Computed values

We ran r2SCAN+D3(BJ) on PdPt3S8 (space group R-3m, No. 166) (remark: doubtful) and found that its harmonic average of the effective mass of holes over crystal directions is 1.926 m0.
When Al3BN2P2 (space group P3m1, No. 156) is calculated with PET-MAD-S 1.6 (machine-learned potential), the atomic volume is 14.2 Å³/atom.
We ran optB88-vdW on Fe6GaSn (space group P-6m2) and found that its density of states N(E) averaged over approximately EF ± 0.2 eV is 0.595 states/eV per atom, its electron spin polarization in an energy window around EF is -21.00 % and its maximum local spin moment is 2.294 μ_B.
When HfRb4S4 (space group I-42m, No. 121) is calculated with PET-OMat-S (machine-learned potential) (remark: without LO-TO splitting), the highest optical phonon frequency at Γ is 350 cm-1.